Simulation summary

We ran r²SCAN+rVV10 with HSE06 band edges on a Sb substitutional on Ge (Sb_{Ge}) in Sr2GeSe4 (#40) and found that its transition level above valence band (+1/0) is 1.70 eV, its transition level below conduction band (+1/0) is 1.00 eV, its transition level above valence band (0/-1) is 1.95 eV and its transition level below conduction band (0/-1) is 0.75 eV.
When a F substitutional on Se (F_{Se}) in defect chalcopyrite HgAl2Se4 is calculated with r²SCAN with HSE06 band edges, the transition level above valence band (+1/-1) is 1.83 eV and the transition level below conduction band (+1/-1) is 0.58 eV.
We ran HSE06 on an As self-interstitial (As_{i}) in CuPt-ordered GaAlAs2 (remark: further charges may be stable) and found that its transition level above valence band (+3/+1) is 0.09 eV, its transition level below conduction band (+3/+1) is 1.63 eV, its transition level above valence band (+1/0) is 0.56 eV, its transition level below conduction band (+1/0) is 1.15 eV, its transition level above valence band (0/-1) is 0.83 eV and its transition level below conduction band (0/-1) is 0.88 eV.
When Li on Sr's site in Sr2Bi2O2S3 (C2/m) is calculated with DD-RSH-CAM, the transition level above valence band (0/-1) is 0.00 eV and the transition level below conduction band (0/-1) is 2.27 eV.
When a P substitutional on Si (P_{Si}) in thortveitite (Sc2Si2O7) is calculated with DD-RSH-CAM, the transition level above valence band (+1/-1) is 7.18 eV and the transition level below conduction band (+1/-1) is 1.52 eV.
When the Na-Zn pair (Na_{i}–Zn_{Si}) in Si is calculated with HSE06, the transition level above valence band (0/-1) is 0.28 eV and the transition level below conduction band (0/-1) is 0.86 eV.
When Ta on Li's site in Li5TaO5 (C2/m) (site 4i at 0.29 0 0.15) is calculated with DD-RSH-CAM (remark: further charges may be stable), the transition level above valence band (0/-1) is 6.16 eV and the transition level below conduction band (0/-1) is 1.14 eV.
We ran HSE06 on an O substitutional on P (O_{P}) in ZnSiAsP (#24) and found that its transition level above valence band (+1/-1) is 1.38 eV and its transition level below conduction band (+1/-1) is 0.44 eV.
When an Al substitutional on Sn (Al_{Sn}) in CdSnF6 (#148) is calculated with HSE06 (remark: further charges may be stable), the transition level above valence band (0/-1) is 1.65 eV and the transition level below conduction band (0/-1) is 4.61 eV.
We ran HSE06 on a N substitutional on O (N_{O}) in NaPbB5O9 (#14) (site 4e at 0.43 0.63 0.73) and found that its transition level above valence band (0/-1) is 1.53 eV and its transition level below conduction band (0/-1) is 4.42 eV.
We ran r²SCAN with HSE06 band edges on interstitial H (H_{i}) in 4H-Ge (#194) and found that its transition level above valence band (+1/-1) is 0.20 eV and its transition level below conduction band (+1/-1) is 0.37 eV.
We ran r²SCAN with HSE06 band edges on a F substitutional on O (F_{O}) in scheelite LuNbO4 and found that its transition level above valence band (+1/0) is 4.12 eV and its transition level below conduction band (+1/0) is 1.23 eV.
When Cl on O's site in SrSeO3 (P21/m) (site 2e at 0.83 0.25 0.89) is calculated with r²SCAN with HSE06 band edges, the transition level above valence band (+1/0) is 2.96 eV, the transition level below conduction band (+1/0) is 2.18 eV, the transition level above valence band (0/-1) is 3.13 eV and the transition level below conduction band (0/-1) is 2.02 eV.
We ran HSE06 on a F substitutional on S (F_{S}) in β-In2S3 (site 16h at 0 0.01 0.08) (remark: further charges may be stable) and found that its transition level above valence band (+1/0) is 1.85 eV and its transition level below conduction band (+1/0) is 0.02 eV.
When a vacant Ba site (Va_{Ba}) in BaSr2MgSi2O8 (#164) is calculated with DD-RSH-CAM (remark: further charges may be stable), the transition level above valence band (-1/-2) is 2.33 eV and the transition level below conduction band (-1/-2) is 6.22 eV.
We ran HSE06 on interstitial Cu (Cu_{i}) in MoO3 (#33) (remark: further charges may be stable) and found that its transition level above valence band (+3/+2) is 0.97 eV, its transition level below conduction band (+3/+2) is 2.11 eV, its transition level above valence band (+2/+1) is 2.67 eV and its transition level below conduction band (+2/+1) is 0.40 eV.
When a Cl substitutional on O (Cl_{O}) in double perovskite NaCa2IO6 (site 4e at 0.26 0.73 0.43) is calculated with HSE06, the transition level above valence band (+1/0) is 3.24 eV, the transition level below conduction band (+1/0) is 1.65 eV, the transition level above valence band (0/-1) is 3.63 eV and the transition level below conduction band (0/-1) is 1.26 eV.
When the vacancy-C pair (Va_{Al}–C_{Al}) in sapphire (Al2O3) is calculated with r2SCAN (remark: C_Al–v_Al(-5) may not be converged; the host may rearrange around C_Al–v_Al(-7); C_Al–v_Al(-7) may not be converged), the transition level above valence band (-5/-7) is 6.31 eV.
We ran r²SCAN with HSE06 band edges on a vacant Ba site (Va_{Ba}) in Ruddlesden-Popper Ba2SnO4 (#139) and found that its transition level above valence band (-1/-2) is 1.26 eV and its transition level below conduction band (-1/-2) is 3.11 eV.
When a Sb antisite on the Al site (Sb_{Al}) in GaAl3Sb4 (#215) is calculated with HSE06, the transition level above valence band (+2/+1) is 0.58 eV, the transition level below conduction band (+2/+1) is 0.55 eV, the transition level above valence band (+1/0) is 0.94 eV and the transition level below conduction band (+1/0) is 0.18 eV.
When a Mg substitutional on Al (Mg_{Al}) in La3BeAlS7 (#173) is calculated with r²SCAN with HSE06 band edges, the transition level above valence band (0/-1) is 0.04 eV and the transition level below conduction band (0/-1) is 2.97 eV.
We ran r²SCAN with HSE06 band edges on Zn vacancy in Zn5SeS4 (I-4m2) (site 4e at 0 0 0.2) (remark: further charges may be stable) and found that its transition level above valence band (+2/0) is 0.37 eV, its transition level below conduction band (+2/0) is 2.67 eV, its transition level above valence band (-1/-2) is 1.35 eV and its transition level below conduction band (-1/-2) is 1.69 eV.
We ran HSE06 on a Cd antisite on the S site (Cd_{S}) in CdBeS2 (#122) and found that its transition level above valence band (-1/-2) is 3.44 eV and its transition level below conduction band (-1/-2) is 0.08 eV.
When an Al substitutional on Ge (Al_{Ge}) in Mg2GeO4 (#62) is calculated with r²SCAN with HSE06 band edges (remark: further charges may be stable), the transition level above valence band (0/-1) is 2.08 eV and the transition level below conduction band (0/-1) is 3.40 eV.
When an O self-interstitial (O_{i}) in Ca2(Se2O5)(SeO3) (#2) is calculated with r²SCAN with HSE06 band edges (remark: further charges may be stable), the transition level above valence band (0/-1) is 2.65 eV, the transition level below conduction band (0/-1) is 2.28 eV, the transition level above valence band (-1/-2) is 2.76 eV and the transition level below conduction band (-1/-2) is 2.16 eV.
We ran HSE06 on the Cu-C pair (Cu_{Ga}–C_{As}) in GaAs (remark: C_As–Cu_Ga(0) may not be converged) and found that its transition level above valence band (0/-1) is 0.12 eV and its transition level below conduction band (0/-1) is 1.23 eV.
We ran r²SCAN with HSE06 band edges on Mg vacancy in MgZnO2 (R-3m) and found that its transition level above valence band (-1/-2) is 1.37 eV and its transition level below conduction band (-1/-2) is 3.10 eV.
We ran r²SCAN with HSE06 band edges on a S antisite on the Zn site (S_{Zn}) in MgZn3S4 (#121) (site 4d at 0 0.5 0.25) (remark: further charges may be stable) and found that its transition level above valence band (-1/-2) is 2.48 eV and its transition level below conduction band (-1/-2) is 1.14 eV.
We ran r²SCAN with HSE06 band edges on a Sn substitutional on In (Sn_{In}) in brownmillerite Sr2In2O5 (site 4a at 0 0 0.49) and found that its transition level above valence band (+1/0) is 2.28 eV and its transition level below conduction band (+1/0) is 0.03 eV.
When interstitial H (H_{i}) in Zr2Pt2GaSb (#122) is calculated with r²SCAN with HSE06 band edges, the transition level above valence band (+1/-1) is 0.99 eV and the transition level below conduction band (+1/-1) is 0.41 eV.
We ran r²SCAN with HSE06 band edges on a Ge substitutional on C (Ge_{C}) in 4H-SiC (site 2b at 1/3 2/3 0.44) (remark: further charges may be stable) and found that its transition level above valence band (+1/0) is 0.66 eV and its transition level below conduction band (+1/0) is 2.49 eV.
We ran HSE06 on a Tl substitutional on Pb (Tl_{Pb}) in PbIBr (#62) and found that its transition level above valence band (+1/-1) is 0.55 eV and its transition level below conduction band (+1/-1) is 2.71 eV.